Calculated properties

PBE0 run on m-HfO2, vacancy–Ca complex (V_O–Ca_Hf) finished: binding energy (isolated defects minus complex) for (Ca_Hf-V_O)^{0} from Ca_Hf^{2-} + V_O^{2+} = 1.70 eV, binding energy (isolated defects minus complex) for (Ca_Hf-V_O)^{-} from Ca_Hf^{2-} + V_O^{+} = 1.03 eV, binding energy (isolated defects minus complex) for (Ca_Hf-V_O)^{2-} from Ca_Hf^{2-} + V_O^{0} = 0.11 eV
HSE06 run on alpha-quartz SiO2 (space group P3221), C on Si's site next to Mg on Si's site (remark: C_Si–Mg_Si can rearrange into a lower defect) finished: binding energy (isolated defects minus complex) for (C_Si-Mg_Si)^{-} from C_Si^{0} + Mg_Si^{-} = 1.17 eV, binding energy (isolated defects minus complex) for (C_Si-Mg_Si)^{2-} from C_Si^{0} + Mg_Si^{2-} = 0.89 eV